Relaxed structures from a DFT study of interstitial Au in Ge4SeS3 (P-1)

They can include metastable forms and reference structures, such as a clean host or a free molecule. Learned potentials proposed many of the starting structures, and made any amorphous part.

A periodic cell (AuGe32S24Se8, atomic moments summing to 0.6 μB), relaxed in r2SCAN+rVV10 with forces of up to 0.14 eV/Å left:
65
Lattice="2.3529 -11.3034 -0.0003 -11.5463 -0.0593 -0.0006 -3.515 2.8268 -10.6645" pbc="T T T"
Ge -6.776 -7.447 -9.461
Ge -1.103 -7.386 -9.468
Ge -8.03 -1.805 -9.453
Ge -10.302 -4.62 -9.371
Ge -2.257 -1.738 -9.398
Ge -11.465 1.011 -9.354
Ge -5.736 1.025 -9.395
Ge -4.483 -4.658 -9.307
S -3.508 -7.858 -9.127
S -9.185 -7.846 -9.127
S -12.69 -5.003 -9.088
S -6.877 -5.035 -9.051
S -10.403 -2.201 -9.144
S -4.618 -2.23 -9.078
S -13.885 0.638 -9.095
S -8.121 0.613 -9.138
Se -6.315 -7.89 -6.958
Se -0.932 -7.742 -6.972
S -3.928 -5.07 -6.967
S -9.837 -4.899 -7.018
S -10.906 0.555 -7.039
S -5.284 0.579 -7.043
Ge -8.976 -7.147 -6.854
Se -7.523 -2.149 -6.947
Se -1.738 -2.101 -6.916
Ge -10.756 -1.83 -6.767
Ge -8.529 0.894 -6.756
Ge -3.712 -7.491 -6.709
Ge -7.422 -4.668 -6.694
Ge -1.555 -4.642 -6.705
Ge -5.032 -1.789 -6.729
Ge -2.912 1.016 -6.745
Au -10.459 -8.569 -5.535
Ge -5.348 -3.851 -3.969
Ge -3.086 -1.067 -3.954
Ge -4.149 -9.494 -3.92
Ge -7.727 -6.79 -3.894
Ge -1.97 -6.706 -3.909
Ge -11.118 -3.852 -3.899
Ge -8.849 -1.119 -3.944
Se -5.228 -6.383 -3.713
S -2.963 -3.472 -3.659
Se -12.065 -0.851 -3.667
Se -6.328 -0.727 -3.727
Ge -9.719 -9.73 -3.613
S -1.795 -9.109 -3.617
Se -11.017 -6.346 -3.623
S -8.726 -3.522 -3.645
S -7.451 -9.211 -3.511
S -2.362 -6.281 -1.556
S -5.799 -3.514 -1.589
S -3.47 -0.651 -1.58
S -4.566 -9.164 -1.531
S -8.111 -6.312 -1.547
S -0.026 -3.511 -1.519
S -9.196 -0.725 -1.545
S 1.176 -9.132 -1.44
Ge -1.269 -9.555 -1.26
Ge -8.191 -3.881 -1.281
Ge -2.447 -3.86 -1.287
Ge -6.917 -9.611 -1.16
Ge -4.711 -6.734 -1.211
Ge -5.847 -1.099 -1.234
Ge -10.458 -6.73 -1.144
Ge -11.558 -1.181 -1.122

A periodic cell (AuGe32S24Se8, charge -1), relaxed in r2SCAN+rVV10 with forces of up to 0.19 eV/Å left:
65
Lattice="2.3529 -11.3034 -0.0003 -11.5463 -0.0593 -0.0006 -3.515 2.8268 -10.6645" pbc="T T T"
Ge -13.772 -1.786 -9.48
Ge -5.56 0.935 -9.456
Ge -6.895 -7.38 -9.408
Ge -1.053 -7.417 -9.399
Ge -7.956 -1.795 -9.373
Ge -11.414 1.043 -9.417
Ge -10.326 -4.641 -9.3
Ge -4.543 -4.595 -9.309
S -3.431 -7.961 -9.154
S -9.275 -7.834 -9.152
S -4.611 -2.135 -9.16
S -13.801 0.634 -9.2
S -6.969 -4.945 -9.085
S -10.355 -2.206 -9.092
S -7.978 0.623 -9.1
S -12.748 -5.043 -9.05
S -4.95 0.572 -7.109
S -10.971 0.655 -7.092
Se -0.528 -7.816 -6.969
S -9.777 -5.05 -6.971
S -4.164 -4.605 -6.963
Se -1.709 -2.031 -6.992
Ge -4.099 -8.435 -6.901
Se -6.591 -7.69 -6.934
Se -7.459 -2.118 -6.9
Ge -9.575 -7.482 -6.762
Ge -4.881 -1.893 -6.752
Ge -10.764 -1.694 -6.76
Ge -2.605 0.968 -6.81
Ge -8.433 1.091 -6.76
Ge -7.376 -4.672 -6.702
Ge -1.745 -4.579 -6.698
Au -3.256 -6.604 -5.6
Ge -9.907 -9.529 -3.999
Ge -11.093 -3.888 -3.995
Ge -8.869 -1.067 -3.993
Ge -3.095 -1.061 -3.979
Ge -4.106 -9.448 -3.915
Ge -7.762 -6.717 -3.923
Ge -5.365 -3.789 -3.933
Se -12.112 -0.76 -3.784
S -7.544 -9.121 -3.676
Ge -1.794 -6.813 -3.704
Se -10.889 -6.438 -3.707
S -8.728 -3.48 -3.654
S -2.973 -3.459 -3.663
Se -6.35 -0.68 -3.748
S -1.719 -9.168 -3.559
Se -5.274 -6.303 -3.611
S 1.197 -9.164 -1.591
S -5.817 -3.459 -1.577
S -0.038 -3.485 -1.625
S -9.253 -0.657 -1.616
S -3.457 -0.694 -1.597
S -4.627 -9.125 -1.549
S -8.108 -6.31 -1.532
S -2.335 -6.296 -1.435
Ge -7.032 -9.541 -1.306
Ge -8.207 -3.879 -1.282
Ge -2.43 -3.845 -1.291
Ge -11.626 -1.115 -1.282
Ge -1.171 -9.602 -1.201
Ge -10.445 -6.81 -1.166
Ge -5.851 -1.043 -1.243
Ge -4.725 -6.728 -1.108

A periodic cell (AuGe32S24Se8, atomic moments summing to 0.6 μB), relaxed in r2SCAN+rVV10 with forces of up to 0.13 eV/Å left:
65
Lattice="2.3529 -11.3034 -0.0003 -11.5463 -0.0593 -0.0006 -3.515 2.8268 -10.6645" pbc="T T T"
Ge -6.795 -7.503 -9.517
Ge -1.11 -7.365 -9.503
Ge -10.402 -4.597 -9.524
Ge -8.05 -1.76 -9.474
Ge -4.445 -4.587 -9.391
Ge -2.268 -1.722 -9.4
Ge -5.7 1.064 -9.408
Ge -11.415 0.988 -9.324
S -12.783 -4.999 -9.171
S -6.873 -5.031 -9.241
S -9.178 -7.9 -9.13
S -3.464 -7.816 -9.146
S -10.448 -2.175 -9.134
S -4.641 -2.173 -9.104
S -13.826 0.629 -9.069
S -8.093 0.691 -9.138
S -9.947 -5.037 -7.203
S -5.165 0.673 -7.053
Se -6.295 -7.826 -6.987
Se -0.619 -7.75 -7.001
Ge -7.557 -5.341 -7.036
S -4.001 -5.016 -7.042
Se -7.608 -1.976 -6.984
S -10.884 0.579 -6.978
Se -1.777 -2.104 -6.922
Ge -9.659 -7.418 -6.793
Ge -3.809 -7.419 -6.765
Ge -1.615 -4.638 -6.776
Ge -10.791 -1.828 -6.724
Ge -5.119 -1.735 -6.739
Ge -8.473 0.849 -6.738
Ge -2.811 1.043 -6.725
Au -7.46 -3.963 -5.069
Ge -9.89 -9.473 -4.006
Ge -4.154 -9.489 -3.971
Ge -7.632 -6.678 -4.004
Ge -1.902 -6.711 -4.001
Ge -3.127 -1.085 -3.976
Ge -5.229 -3.941 -3.891
Ge -11.238 -3.799 -3.898
Ge -8.972 -0.924 -3.854
Se -10.933 -6.326 -3.787
Se -12.166 -0.701 -3.75
S -7.523 -9.162 -3.671
S -1.765 -9.119 -3.707
Se -5.101 -6.427 -3.749
Se -6.413 -0.706 -3.728
S -2.861 -3.489 -3.648
S -8.926 -3.29 -3.341
S -4.621 -9.174 -1.597
S 1.148 -9.084 -1.637
S -8.052 -6.3 -1.62
S -2.269 -6.306 -1.608
S -3.515 -0.639 -1.613
S -5.759 -3.517 -1.549
S -0.095 -3.412 -1.529
S -9.334 -0.581 -1.518
Ge -1.249 -9.505 -1.357
Ge -7.047 -9.474 -1.312
Ge -10.445 -6.721 -1.296
Ge -2.45 -3.889 -1.262
Ge -4.633 -6.764 -1.24
Ge -5.879 -1.09 -1.25
Ge -0.178 -0.98 -1.239
Ge -8.087 -3.95 -1.007

A periodic cell (AuGe32S24Se8, charge +3), relaxed in r2SCAN+rVV10 with forces of up to 0.14 eV/Å left:
65
Lattice="2.3529 -11.3034 -0.0003 -11.5463 -0.0593 -0.0006 -3.515 2.8268 -10.6645" pbc="T T T"
Ge -1.073 -7.464 -9.405
Ge -6.902 -7.446 -9.424
Ge -2.224 -1.798 -9.418
Ge -10.256 -4.714 -9.34
Ge -4.509 -4.663 -9.343
Ge -11.458 0.995 -9.318
Ge -8.083 -1.84 -9.152
S -9.266 -7.889 -9.076
S -3.478 -7.857 -9.071
S -12.653 -5.102 -9.102
S -6.913 -4.995 -9.05
S -10.375 -2.257 -9.05
Ge -5.751 1.107 -9.086
S -4.574 -2.249 -9.042
S -13.847 0.548 -9.033
S -8.135 0.664 -8.79
S -9.746 -5.077 -6.986
S -3.967 -5.053 -7.007
Se -1.696 -2.201 -6.95
Se -0.587 -7.835 -6.911
Se -6.425 -7.731 -6.884
S -11.045 0.596 -6.904
S -5.107 0.558 -6.918
Se -7.459 -2.197 -6.825
Ge -9.62 -7.482 -6.698
Ge -3.901 -7.441 -6.654
Ge -7.366 -4.758 -6.674
Ge -1.574 -4.729 -6.732
Ge -4.927 -1.857 -6.695
Ge -2.715 0.962 -6.667
Ge -10.769 -1.805 -6.643
Ge -8.88 1.177 -6.054
Ge -1.802 -6.853 -4.131
Ge -11.021 -3.964 -4.121
Ge -5.309 -3.899 -4.095
Ge -3.092 -1.079 -4.051
Ge -9.993 -9.551 -3.986
Ge -7.683 -6.718 -4.008
Ge -4.147 -9.456 -3.939
S -2.905 -3.531 -3.854
Ge -8.967 -1.107 -3.905
Se -10.879 -6.466 -3.754
Se -6.467 -0.677 -3.777
S -7.571 -9.166 -3.74
S -1.75 -9.216 -3.673
Se -5.158 -6.374 -3.737
S -8.715 -3.499 -3.666
Se -12.172 -0.775 -3.707
Ge -2.178 -4.123 -1.763
S -2.255 -6.383 -1.669
S 0.006 -3.535 -1.679
S -5.822 -3.439 -1.732
S -3.58 -0.692 -1.683
S 1.182 -9.192 -1.599
S -4.632 -9.135 -1.562
S -8.032 -6.362 -1.615
S -9.345 -0.693 -1.545
Ge -7.027 -9.557 -1.315
Ge -1.215 -9.547 -1.303
Ge -8.174 -3.961 -1.302
Ge -5.978 -1.025 -1.34
Ge -10.401 -6.822 -1.225
Ge -4.682 -6.711 -1.246
Ge -0.175 -1.081 -1.219
Au -3.559 -3.033 -0.161

A periodic cell (AuGe32S24Se8, charge +2, atomic moments summing to 0.7 μB), relaxed in r2SCAN+rVV10 with forces of up to 0.12 eV/Å left:
65
Lattice="2.3529 -11.3034 -0.0003 -11.5463 -0.0593 -0.0006 -3.515 2.8268 -10.6645" pbc="T T T"
Au -5.978 -6.028 -10.573
Ge -6.741 -8.12 -9.376
Ge -12.54 -7.485 -9.4
Ge -8.013 -1.876 -9.426
Ge -2.224 -1.736 -9.406
Ge -10.239 -4.737 -9.333
Ge -11.463 0.83 -9.314
Ge -5.689 1.089 -9.313
Ge -4.48 -4.379 -9.211
S -9.091 -8.071 -9.096
S -3.348 -7.814 -9.052
S -10.347 -2.33 -9.068
S -4.58 -2.016 -9.065
S -13.844 0.587 -9.065
S -12.631 -5.088 -9.047
S -8.133 0.793 -9.02
S -6.931 -4.531 -8.949
S -9.723 -5.139 -6.976
S -3.95 -4.978 -6.965
S -5.168 0.72 -6.967
Se -0.454 -7.803 -6.927
Se -6.307 -7.72 -6.938
Se -1.696 -2.15 -6.919
Se -7.562 -2.03 -6.892
S -10.916 0.528 -6.95
Ge -9.486 -7.537 -6.703
Ge -3.784 -7.39 -6.71
Ge -1.561 -4.658 -6.682
Ge -10.723 -1.881 -6.678
Ge -5.044 -1.675 -6.671
Ge -2.769 0.991 -6.689
Ge -7.415 -4.611 -6.556
Ge -8.568 0.999 -6.607
Ge -9.91 -9.609 -4.075
Ge -2.992 -1.194 -4.131
Ge -4.198 -9.493 -4.022
Ge -1.938 -6.708 -4.001
Ge -11.102 -3.905 -3.987
Ge -5.336 -3.797 -3.992
Ge -8.892 -1.122 -3.976
Ge -7.824 -6.741 -3.932
S -1.791 -9.161 -3.758
Se -5.303 -6.323 -3.786
S -7.592 -9.154 -3.679
Se -11 -6.435 -3.711
S -2.927 -3.555 -3.704
S -8.718 -3.532 -3.695
Se -12.078 -0.806 -3.731
Se -6.375 -0.687 -3.739
S -4.712 -9.086 -1.674
S -3.46 -0.75 -1.677
Ge -1.088 -9.771 -1.646
S 1.122 -9.184 -1.645
S -8.157 -6.347 -1.562
S -2.395 -6.306 -1.649
S -5.817 -3.493 -1.602
S 0.002 -3.536 -1.606
S -9.235 -0.702 -1.6
Ge -7.061 -9.591 -1.324
Ge -4.792 -6.662 -1.344
Ge -8.238 -3.902 -1.325
Ge -2.408 -3.873 -1.334
Ge -5.86 -1.111 -1.309
Ge 1.007 -6.72 -1.22
Ge -11.594 -1.179 -1.218

A periodic cell (AuGe32S24Se8, charge +2, atomic moments summing to 0.7 μB), relaxed in r2SCAN+rVV10 with forces of up to 0.18 eV/Å left:
65
Lattice="2.3529 -11.3034 -0.0003 -11.5463 -0.0593 -0.0006 -3.515 2.8268 -10.6645" pbc="T T T"
Ge -8.086 -1.663 -9.678
Ge -10.35 -4.638 -9.605
Ge -6.763 -7.645 -9.458
Ge -1.074 -7.433 -9.455
Ge -4.295 -4.657 -9.398
Ge -13.78 -1.774 -9.447
Ge -11.492 0.974 -9.361
Ge -5.735 1.031 -9.396
S -6.735 -5.154 -9.297
S -10.41 -2.219 -9.163
S -9.173 -7.932 -9.139
S -3.45 -7.856 -9.109
S -12.695 -5.054 -9.143
S -4.555 -2.243 -9.122
S -13.876 0.615 -9.075
S -8.136 0.69 -9.087
S -9.721 -5.088 -7.275
Ge -7.441 -4.661 -7.211
Se -7.495 -2.188 -7.198
Se -0.552 -7.772 -6.96
S -3.926 -5.041 -7.03
Se -1.725 -2.126 -6.975
S -10.97 0.59 -7.009
S -5.19 0.581 -7.046
Se -6.339 -7.785 -6.931
Ge -9.571 -7.482 -6.795
Ge -1.552 -4.654 -6.757
Ge -5.006 -1.814 -6.769
Ge -3.795 -7.453 -6.738
Ge -10.785 -1.795 -6.719
Ge -8.602 0.976 -6.675
Ge -2.822 0.995 -6.703
Au -7.579 -4.231 -4.861
Ge -9.933 -9.51 -4.011
Ge -4.134 -9.537 -3.99
Ge -1.855 -6.772 -4.024
Ge -3.168 -1.082 -3.97
Ge -7.595 -6.75 -3.928
Ge -11.221 -3.874 -3.902
Ge -8.985 -1.006 -3.86
Se -10.9 -6.382 -3.754
Ge -5.246 -3.994 -3.836
Se -6.436 -0.768 -3.758
Se -12.196 -0.746 -3.776
S -7.537 -9.184 -3.722
S -1.745 -9.173 -3.706
Se -5.073 -6.472 -3.697
S -2.937 -3.5 -3.638
S -8.951 -3.349 -3.224
S -4.613 -9.229 -1.607
S 1.171 -9.142 -1.632
S -8.031 -6.373 -1.573
S -2.239 -6.348 -1.621
S -0.13 -3.443 -1.554
S -3.536 -0.665 -1.612
S -5.766 -3.511 -1.524
S -9.373 -0.59 -1.533
Ge -1.233 -9.537 -1.352
Ge -7.051 -9.49 -1.337
Ge -10.429 -6.79 -1.262
Ge -2.448 -3.958 -1.266
Ge -5.907 -1.067 -1.283
Ge -0.218 -0.993 -1.266
Ge -4.581 -6.842 -1.216
Ge -8.062 -4.037 -0.861

A periodic cell (AuGe32S24Se8, charge +1), relaxed in r2SCAN+rVV10 with forces of up to 0.15 eV/Å left:
65
Lattice="2.3529 -11.3034 -0.0003 -11.5463 -0.0593 -0.0006 -3.515 2.8268 -10.6645" pbc="T T T"
Ge -8.075 -1.777 -9.575
Ge -1.104 -7.399 -9.493
Ge -10.359 -4.653 -9.454
Ge -2.261 -1.717 -9.534
Ge -6.85 -7.467 -9.432
Ge -4.523 -4.675 -9.437
Ge -5.652 1.007 -9.409
Ge -11.399 0.959 -9.346
S -12.748 -5.034 -9.16
S -6.938 -5.027 -9.177
S -10.466 -2.233 -9.173
S -4.671 -2.234 -9.191
S -9.208 -7.929 -9.102
S -3.458 -7.891 -9.136
S -13.808 0.625 -9.115
S -8.054 0.644 -9.145
S -9.892 -5.098 -7.098
S -3.982 -5.089 -7.081
Se -7.917 -2.134 -7.054
S -5.071 0.578 -7.054
Se -6.347 -7.802 -6.951
Se -0.609 -7.752 -6.988
Se -1.829 -2.104 -6.989
S -10.839 0.543 -6.992
Ge -4.528 -1.744 -6.869
Ge -9.662 -7.459 -6.758
Ge -3.83 -7.468 -6.771
Ge -7.527 -4.792 -6.828
Ge -1.636 -4.649 -6.79
Ge -10.731 -1.861 -6.763
Ge -8.471 0.945 -6.758
Ge -2.726 1.061 -6.753
Au -6.203 -2.932 -5.409
Ge -9.96 -9.542 -3.991
Ge -4.184 -9.496 -3.958
Ge -7.735 -6.758 -3.977
Ge -1.914 -6.767 -3.999
Ge -11.122 -3.896 -3.938
Ge -8.97 -1.085 -3.901
Ge -3.147 -1.104 -3.936
Se -10.946 -6.426 -3.767
S -7.58 -9.159 -3.686
S -1.795 -9.169 -3.703
Se -5.162 -6.464 -3.702
Ge -5.089 -4.071 -3.663
Se -12.203 -0.772 -3.745
S -8.774 -3.494 -3.604
S -2.865 -3.535 -3.598
Se -6.468 -0.682 -3.647
S -4.643 -9.208 -1.585
S 1.11 -9.15 -1.614
S -8.101 -6.352 -1.604
S -2.269 -6.374 -1.6
S -9.355 -0.658 -1.576
S -3.533 -0.662 -1.595
S -5.79 -3.538 -1.519
S -0.019 -3.489 -1.549
Ge -7.067 -9.542 -1.315
Ge -1.285 -9.533 -1.336
Ge -10.485 -6.799 -1.267
Ge -8.235 -3.956 -1.272
Ge -2.356 -3.964 -1.21
Ge -5.879 -1.084 -1.164
Ge -0.168 -1.052 -1.237
Ge -4.625 -6.833 -1.143

A periodic cell (AuGe32S24Se8, charge +1), relaxed in r2SCAN+rVV10 with forces of up to 0.14 eV/Å left:
65
Lattice="2.3529 -11.3034 -0.0003 -11.5463 -0.0593 -0.0006 -3.515 2.8268 -10.6645" pbc="T T T"
Ge -1.097 -7.461 -9.465
Ge -6.87 -7.516 -9.438
Ge -2.239 -1.804 -9.416
Ge -5.688 0.942 -9.381
Ge -11.52 0.969 -9.386
Ge -10.297 -4.709 -9.329
Ge -4.427 -4.735 -9.304
S -9.256 -7.907 -9.118
S -3.48 -7.932 -9.129
S -12.67 -5.088 -9.086
Ge -8.268 -1.705 -9.105
S -13.904 0.559 -9.088
S -8.145 0.589 -9.055
S -6.836 -5.125 -9.003
S -10.485 -2.256 -9.003
S -4.58 -2.297 -9.033
Se -0.602 -7.825 -6.968
S -9.74 -5.102 -7.011
S -3.938 -5.124 -6.991
S -11.019 0.611 -7
S -5.19 0.579 -7.017
Se -6.356 -7.875 -6.944
Se -1.798 -2.176 -6.912
Ge -3.816 -7.546 -6.756
Se -7.546 -2.221 -6.84
Ge -9.633 -7.522 -6.742
Ge -1.571 -4.711 -6.689
Ge -5 -1.802 -6.678
Ge -2.818 0.961 -6.707
Ge -7.375 -4.77 -6.649
Ge -10.897 -1.769 -6.572
Ge -8.659 0.94 -6.63
Ge -7.689 -6.838 -4.063
Ge -1.915 -6.785 -4.061
Ge -11.01 -3.93 -4.056
Ge -10.005 -9.563 -3.998
Ge -4.229 -9.512 -3.997
Ge -5.313 -3.864 -3.991
Ge -8.872 -1.162 -3.989
Ge -3.114 -1.12 -3.985
Se -10.903 -6.457 -3.85
Se -5.142 -6.403 -3.817
S -8.635 -3.577 -3.751
Se -12.162 -0.772 -3.755
Se -6.387 -0.72 -3.761
S -7.619 -9.235 -3.712
S -1.851 -9.177 -3.705
S -2.922 -3.527 -3.743
S -8.057 -6.388 -1.667
S -1.866 -6.272 -1.7
S 0.164 -3.483 -1.68
S -4.776 -9.187 -1.627
S 1.05 -9.153 -1.625
S -5.798 -3.522 -1.633
S -9.253 -0.756 -1.61
S -3.523 -0.69 -1.616
Ge -7.123 -9.685 -1.35
Ge -1.328 -9.564 -1.35
Ge -5.396 -6.874 -1.364
Ge -8.178 -3.949 -1.39
Ge -2.228 -3.811 -1.443
Ge 1.014 -6.736 -1.321
Ge -11.591 -1.19 -1.278
Ge -5.885 -1.12 -1.286
Au -3.55 -5.739 -0.117

A periodic cell (AuGe32S24Se8, atomic moments summing to 0.6 μB), relaxed in r2SCAN+rVV10 with forces of up to 0.16 eV/Å left:
65
Lattice="2.3529 -11.3034 -0.0003 -11.5463 -0.0593 -0.0006 -3.515 2.8268 -10.6645" pbc="T T T"
Ge -1.19 -7.328 -9.558
Ge -2.222 -1.861 -9.454
Ge -5.798 1.081 -9.487
Ge -6.87 -7.415 -9.394
Ge -8.065 -1.781 -9.44
S -13.789 0.529 -9.365
Ge -11.374 0.983 -9.419
Ge -10.356 -4.64 -9.347
Ge -4.549 -4.613 -9.307
S -9.23 -7.901 -9.115
S -3.54 -7.8 -9.073
S -12.755 -4.991 -9.051
S -10.43 -2.225 -9.073
S -4.617 -2.201 -9.091
S -8.163 0.647 -9.115
S -6.949 -5.007 -9.037
S -5.226 0.652 -7.162
Se -0.614 -7.813 -7.088
Ge -2.85 0.935 -7.085
S -9.814 -5.072 -6.999
S -10.956 0.599 -7.022
Se -6.387 -7.8 -6.893
S -4.041 -4.997 -6.947
Se -7.549 -2.143 -6.944
Se -1.784 -2.088 -6.907
Ge -9.67 -7.491 -6.738
Ge -3.884 -7.405 -6.653
Ge -7.444 -4.674 -6.677
Ge -1.663 -4.63 -6.654
Ge -10.81 -1.792 -6.688
Ge -5.036 -1.732 -6.737
Ge -8.573 0.969 -6.731
Au -0.489 -9.694 -4.723
Ge -11.113 -3.938 -3.951
Ge -5.305 -3.805 -3.978
Ge -8.861 -1.14 -3.967
Ge -3.009 -0.993 -3.972
Ge -4.399 -9.436 -3.853
Ge -7.733 -6.832 -3.937
Ge -9.746 -9.651 -3.803
Ge -2.067 -6.599 -3.808
Se -6.355 -0.653 -3.76
Se -11.048 -6.466 -3.708
Se -5.237 -6.342 -3.714
S -8.724 -3.556 -3.683
S -2.935 -3.517 -3.652
Se -12.014 -0.842 -3.667
S -7.364 -9.237 -3.603
S -2.099 -8.93 -3.209
S -8.124 -6.373 -1.579
S -0.025 -3.576 -1.579
S -5.805 -3.48 -1.612
S -9.188 -0.744 -1.571
S -3.459 -0.641 -1.576
S 1.186 -9.176 -1.461
S -4.713 -9.109 -1.461
S -2.418 -6.215 -1.467
Ge -8.199 -3.931 -1.336
Ge -2.458 -3.812 -1.296
Ge -5.85 -1.055 -1.278
Ge -7.041 -9.625 -1.195
Ge -4.807 -6.675 -1.195
Ge 1.05 -6.746 -1.226
Ge -11.539 -1.236 -1.163
Ge -1.179 -9.604 -0.921

A periodic cell (AuGe32S24Se8, atomic moments summing to 0.6 μB), relaxed in r2SCAN+rVV10:
65
Lattice="2.3529 -11.3034 -0.0003 -11.5463 -0.0593 -0.0006 -3.515 2.8268 -10.6645" pbc="T T T"
Au -11.841 -6.337 -10.437
Ge -13.734 -1.892 -9.375
Ge -8.04 -1.709 -9.392
Ge -1.278 -8.269 -9.344
Ge -6.811 -7.467 -9.347
Ge -4.488 -4.659 -9.316
Ge -10.262 -4.484 -9.269
Ge -11.379 0.978 -9.268
Ge -5.707 1.074 -9.325
S -9.181 -7.901 -9.06
S -3.665 -7.831 -9.059
S -6.896 -5.04 -9.056
S -4.589 -2.224 -9.077
S -12.714 -4.621 -8.97
S -10.385 -2.062 -9.04
S -13.74 0.573 -8.971
S -8.127 0.655 -9.025
S -9.764 -5.041 -6.957
S -4.004 -5.023 -6.953
S -5.132 0.617 -6.99
Se -0.622 -7.782 -6.91
Se -7.505 -2.161 -6.925
Se -1.777 -2.08 -6.851
S -10.93 0.648 -6.908
Se -6.389 -7.792 -6.84
Ge -9.638 -7.467 -6.738
Ge -3.867 -7.429 -6.697
Ge -7.387 -4.688 -6.693
Ge -10.804 -1.757 -6.662
Ge -4.984 -1.789 -6.723
Ge -1.628 -4.641 -6.626
Ge -8.558 0.988 -6.641
Ge -2.767 0.997 -6.603
Ge -8.8 -1.191 -4.095
Ge -10 -9.528 -4.014
Ge -4.161 -9.547 -4.041
Ge -7.733 -6.733 -3.953
Ge -2.008 -6.717 -3.953
Ge -11.113 -3.858 -4.003
Ge -5.339 -3.869 -3.968
Ge -3.132 -1.097 -3.973
Se -11.036 -6.38 -3.768
Se -12.166 -0.737 -3.782
S -7.593 -9.185 -3.734
S -1.829 -9.133 -3.686
Se -5.23 -6.395 -3.696
S -8.714 -3.563 -3.699
S -2.964 -3.5 -3.66
Se -6.324 -0.757 -3.745
S 1.019 -9.083 -1.661
S -9.225 -0.78 -1.692
Ge -6.892 -9.765 -1.583
S -4.629 -9.212 -1.615
S -8.159 -6.311 -1.598
S -2.354 -6.305 -1.563
S -5.798 -3.537 -1.59
S -0.029 -3.481 -1.617
S -3.482 -0.65 -1.589
Ge -1.325 -9.529 -1.321
Ge 0.986 -6.657 -1.298
Ge -8.21 -3.899 -1.322
Ge -2.44 -3.873 -1.295
Ge -11.636 -1.142 -1.334
Ge -4.735 -6.751 -1.199
Ge -5.847 -1.117 -1.224

A periodic cell (AuGe32S24Se8, charge -1), relaxed in r2SCAN+rVV10 with forces of up to 0.15 eV/Å left:
65
Lattice="2.3529 -11.3034 -0.0003 -11.5463 -0.0593 -0.0006 -3.515 2.8268 -10.6645" pbc="T T T"
Ge -10.279 -4.656 -9.457
Ge -7.97 -1.817 -9.51
Ge -6.817 -7.505 -9.41
Ge -1.066 -7.413 -9.388
Ge -4.485 -4.642 -9.389
Ge -2.23 -1.742 -9.401
S -10.362 -2.224 -9.299
Ge -11.451 0.968 -9.341
Ge -5.643 1.008 -9.329
S -9.191 -7.925 -9.073
S -6.865 -5.076 -9.101
S -4.599 -2.211 -9.116
S -8.042 0.596 -9.088
S -3.432 -7.876 -9.044
S -12.663 -5.042 -9.044
S -13.844 0.615 -9.013
S -9.723 -5.088 -7.077
S -3.961 -5.039 -7.019
Se -7.494 -2.188 -6.992
S -10.894 0.576 -6.967
S -5.148 0.6 -6.955
Se -6.33 -7.861 -6.902
Se -0.563 -7.765 -6.889
Se -1.792 -2.098 -6.885
Ge -10.819 -1.81 -6.869
Ge -7.36 -4.723 -6.759
Ge -9.58 -7.468 -6.709
Ge -3.823 -7.438 -6.668
Ge -1.597 -4.642 -6.687
Ge -4.961 -1.819 -6.71
Ge -8.505 0.918 -6.708
Ge -2.786 1.008 -6.633
Au -9.678 -2.518 -4.774
Ge -5.569 -3.861 -3.98
Ge -4.186 -9.605 -3.908
Ge -10.033 -9.425 -3.863
Ge -1.977 -6.792 -3.904
Ge -7.817 -6.648 -3.91
Ge -11.673 -3.823 -3.92
Ge -3.141 -1.135 -3.881
Ge -8.828 -0.382 -3.88
Se -5.251 -6.422 -3.793
Se -11.049 -6.314 -3.703
S -8.042 -4.031 -3.741
Se -6.279 -0.81 -3.661
Se -12.234 -0.627 -3.66
S -7.669 -9.205 -3.58
S -1.785 -9.177 -3.612
S -2.752 -3.532 -3.637
S -4.701 -9.186 -1.569
S 0.041 -3.433 -1.569
S 1.066 -9.08 -1.502
S -8.09 -6.473 -1.501
S -2.356 -6.357 -1.549
S -5.624 -3.606 -1.544
S -9.284 -0.668 -1.537
S -3.475 -0.702 -1.508
Ge -1.311 -9.572 -1.261
Ge -4.764 -6.755 -1.31
Ge -8.05 -4.012 -1.34
Ge -2.39 -3.915 -1.267
Ge -7.112 -9.559 -1.243
Ge 1.044 -6.665 -1.21
Ge -5.834 -1.193 -1.181
Ge -11.659 -1.075 -1.213
